Computed values

Compound & Symmetry & Functional & Result \\
\hline
Ga3Ge & P63/mmc & r2SCAN & ⟨V$_{Bader}$⟩(Ga) 17.5 Å^3; ⟨V$_{Bader}$⟩(Ge) 20.1 Å^3 \\
orthorhombic intermetallic Y$_2$NiIrGa$_4$ & Amm2 & r2SCAN & ⟨V$_{Bader}$⟩(Y) 15.3 Å^3; ⟨V$_{Bader}$⟩(Ni) 16.5 Å^3; ⟨V$_{Bader}$⟩(Ir) 24.2 Å^3; ⟨V$_{Bader}$⟩(Ga) 17.7 Å^3 \\
monoclinic CsCl$_4$F & C2/m & r²SCAN+rVV10 & ⟨V$_{Bader}$⟩(Cs) 37.6 Å^3; ⟨V$_{Bader}$⟩(Cl) 29.2 Å^3; ⟨V$_{Bader}$⟩(F) 16.0 Å^3 \\
tetragonal BaGa$_4$Sb$_2$O$_{12}$ & I4/m & r2SCAN & ⟨V$_{Bader}$⟩(Ba) 25.8 Å^3; ⟨V$_{Bader}$⟩(Ga) 7.0 Å^3; ⟨V$_{Bader}$⟩(Sb) 8.9 Å^3; ⟨V$_{Bader}$⟩(O) 13.0 Å^3 \\
CePd2GeSi & I4mm & r2SCAN & ⟨V$_{Bader}$⟩(Ce) 20.3 Å^3; ⟨V$_{Bader}$⟩(Pd) 19.0 Å^3; ⟨V$_{Bader}$⟩(Ge) 18.4 Å^3; ⟨V$_{Bader}$⟩(Si) 15.3 Å^3 \\
trigonal MgZnS$_2$ (magnesium zinc sulfide) & P3m1 & r2SCAN & ⟨V$_{Bader}$⟩(Mg) 6.2 Å^3; ⟨V$_{Bader}$⟩(Zn) 13.6 Å^3; ⟨V$_{Bader}$⟩(S) 32.4 Å^3 \\
monoclinic C$_4$H$_8$Cl$_4$N$_3$O$_2$P$_3$ & Cc & r²SCAN+rVV10 & ⟨V$_{Bader}$⟩(C) 8.1 Å^3; ⟨V$_{Bader}$⟩(H) 6.6 Å^3; ⟨V$_{Bader}$⟩(P) 4.2 Å^3; ⟨V$_{Bader}$⟩(O) 15.1 Å^3; ⟨V$_{Bader}$⟩(N) 19.4 Å^3; ⟨V$_{Bader}$⟩(Cl) 31.5 Å^3 \\
monoclinic C$_{10}$H$_{12}$N$_2$O$_{10}$Zn$_2$ & P2$_1$/c & r²SCAN+rVV10 & ⟨V$_{Bader}$⟩(N) 13.9 Å^3; ⟨V$_{Bader}$⟩(H) 4.2 Å^3; ⟨V$_{Bader}$⟩(Zn) 9.0 Å^3; ⟨V$_{Bader}$⟩(C) 8.0 Å^3; ⟨V$_{Bader}$⟩(O) 15.8 Å^3 \\
PbUTaS6 & P-31c & r²SCAN+rVV10 & ⟨V$_{Bader}$⟩(Pb) 24.4 Å^3; ⟨V$_{Bader}$⟩(U) 18.3 Å^3; ⟨V$_{Bader}$⟩(Ta) 12.0 Å^3; ⟨V$_{Bader}$⟩(S) 28.6 Å^3 \\
orthorhombic intermetallic Ca$_3$Pd$_5$Ga$_6$ & Pmmn & r2SCAN & ⟨V$_{Bader}$⟩(Ca) 13.2 Å^3; ⟨V$_{Bader}$⟩(Pd) 22.5 Å^3; ⟨V$_{Bader}$⟩(Ga) 17.2 Å^3 \\
rhombohedral Mg$_4$Pt$_5$Sb$_4$ (magnesium platinum antimonide) & R3m & r2SCAN & ⟨V$_{Bader}$⟩(Mg) 5.9 Å^3; ⟨V$_{Bader}$⟩(Pt) 27.0 Å^3; ⟨V$_{Bader}$⟩(Sb) 24.7 Å^3 \\
CoFeS3 & Cmc21 & r2SCAN & ⟨V$_{Bader}$⟩(Co) 9.6 Å^3; ⟨V$_{Bader}$⟩(Fe) 9.1 Å^3; ⟨V$_{Bader}$⟩(S) 16.1 Å^3 \\
trigonal Hf$_3$TaC$_2$As$_2$ & P3m1 & r2SCAN & ⟨V$_{Bader}$⟩(Hf) 12.4 Å^3; ⟨V$_{Bader}$⟩(Ta) 12.9 Å^3; ⟨V$_{Bader}$⟩(C) 14.1 Å^3; ⟨V$_{Bader}$⟩(As) 22.1 Å^3 \\
tetragonal intermetallic Zn$_{11}$Sn & I4$_1$/amd & r2SCAN & ⟨V$_{Bader}$⟩(Zn) 14.9 Å^3; ⟨V$_{Bader}$⟩(Sn) 24.8 Å^3 \\
orthorhombic intermetallic Fe$_6$Pd$_5$Au & Immm & r2SCAN & ⟨V$_{Bader}$⟩(Fe) 11.2 Å^3; ⟨V$_{Bader}$⟩(Pd) 16.2 Å^3; ⟨V$_{Bader}$⟩(Au) 18.5 Å^3 \\
cubic K$_2$CaPuO$_6$ (potassium calcium plutonium oxide) & Fm-3m & r2SCAN & ⟨V$_{Bader}$⟩(K) 18.7 Å^3; ⟨V$_{Bader}$⟩(Ca) 11.6 Å^3; ⟨V$_{Bader}$⟩(Pu) 12.2 Å^3; ⟨V$_{Bader}$⟩(O) 15.7 Å^3 \\
orthorhombic intermetallic TaRuRhPt & Pmmm & r2SCAN & ⟨V$_{Bader}$⟩(Ta) 12.0 Å^3; ⟨V$_{Bader}$⟩(Ru) 14.8 Å^3; ⟨V$_{Bader}$⟩(Rh) 14.9 Å^3; ⟨V$_{Bader}$⟩(Pt) 17.3 Å^3 \\
cubic Cs$_2$PdF$_6$ (cesium palladium fluoride) & Fm-3m & r2SCAN & ⟨V$_{Bader}$⟩(Cs) 34.8 Å^3; ⟨V$_{Bader}$⟩(Pd) 10.2 Å^3; ⟨V$_{Bader}$⟩(F) 15.8 Å^3 \\
monoclinic Ca$_6$Bi$_3$P (calcium bismuth phosphide) & P2$_1$/c & r²SCAN+rVV10 & ⟨V$_{Bader}$⟩(Ca) 16.9 Å^3; ⟨V$_{Bader}$⟩(Bi) 63.9 Å^3; ⟨V$_{Bader}$⟩(P) 44.6 Å^3 \\
MgNiSnO4 & Imma & r²SCAN+U & ⟨V$_{Bader}$⟩(Mg) 5.4 Å^3; ⟨V$_{Bader}$⟩(Ni) 8.9 Å^3; ⟨V$_{Bader}$⟩(Sn) 9.7 Å^3; ⟨V$_{Bader}$⟩(O) 14.1 Å^3 \\
triclinic OsP$_3$O$_9$ & P-1 & r2SCAN & ⟨V$_{Bader}$⟩(Os) 13.5 Å^3; ⟨V$_{Bader}$⟩(P) 2.9 Å^3; ⟨V$_{Bader}$⟩(O) 15.7 Å^3 \\
tetragonal intermetallic Y$_2$Cu$_4$InGa$_3$ & P-4m2 & r2SCAN & ⟨V$_{Bader}$⟩(Y) 16.3 Å^3; ⟨V$_{Bader}$⟩(Cu) 16.9 Å^3; ⟨V$_{Bader}$⟩(In) 20.9 Å^3; ⟨V$_{Bader}$⟩(Ga) 18.3 Å^3 \\
monoclinic intermetallic La$_3$Pt$_4$In$_7$ & C2/m & r2SCAN & ⟨V$_{Bader}$⟩(La) 22.5 Å^3; ⟨V$_{Bader}$⟩(Pt) 27.0 Å^3; ⟨V$_{Bader}$⟩(In) 21.3 Å^3 \\
K2Zn2Si8O19 & C2 & r2SCAN & ⟨V$_{Bader}$⟩(K) 19.8 Å^3; ⟨V$_{Bader}$⟩(Zn) 10.9 Å^3; ⟨V$_{Bader}$⟩(Si) 2.7 Å^3; ⟨V$_{Bader}$⟩(O) 17.5 Å^3 \\
tetragonal In$_4$SnTe$_3$ (indium tin telluride) & I4/mcm & r²SCAN+rVV10 & ⟨V$_{Bader}$⟩(In) 25.9 Å^3; ⟨V$_{Bader}$⟩(Sn) 25.3 Å^3; ⟨V$_{Bader}$⟩(Te) 36.6 Å^3 \\
orthorhombic Nb$_2$Ru$_5$Si (niobium ruthenium silicide) & Pbam & r2SCAN & ⟨V$_{Bader}$⟩(Nb) 11.8 Å^3; ⟨V$_{Bader}$⟩(Ru) 15.8 Å^3; ⟨V$_{Bader}$⟩(Si) 11.6 Å^3 \\
orthorhombic intermetallic Pd$_6$PtIn$_2$ & Fmmm & r2SCAN & ⟨V$_{Bader}$⟩(Pd) 16.2 Å^3; ⟨V$_{Bader}$⟩(Pt) 18.2 Å^3; ⟨V$_{Bader}$⟩(In) 14.3 Å^3 \\
tetragonal AgTlAt$_2$ & I4/mcm & r²SCAN+rVV10 & ⟨V$_{Bader}$⟩(Ag) 23.9 Å^3; ⟨V$_{Bader}$⟩(Tl) 30.7 Å^3; ⟨V$_{Bader}$⟩(At) 42.6 Å^3 \\
monoclinic Zr$_4$CS$_5$ & C2/m & r2SCAN & ⟨V$_{Bader}$⟩(Zr) 12.5 Å^3; ⟨V$_{Bader}$⟩(C) 16.4 Å^3; ⟨V$_{Bader}$⟩(S) 25.7 Å^3 \\
orthorhombic SrIrSi (strontium iridium silicide) & Cmce & r2SCAN & ⟨V$_{Bader}$⟩(Sr) 20.4 Å^3; ⟨V$_{Bader}$⟩(Ir) 35.4 Å^3; ⟨V$_{Bader}$⟩(Si) 17.0 Å^3 \\
hexagonal intermetallic La$_2$Mg$_{12}$Pt$_7$ & P-6 & r2SCAN & ⟨V$_{Bader}$⟩(La) 22.6 Å^3; ⟨V$_{Bader}$⟩(Mg) 6.6 Å^3; ⟨V$_{Bader}$⟩(Pt) 41.7 Å^3 \\
monoclinic intermetallic Ba$_2$Cd$_3$In & Cm & r2SCAN & ⟨V$_{Bader}$⟩(Ba) 30.6 Å^3; ⟨V$_{Bader}$⟩(Cd) 32.5 Å^3; ⟨V$_{Bader}$⟩(In) 35.4 Å^3 \\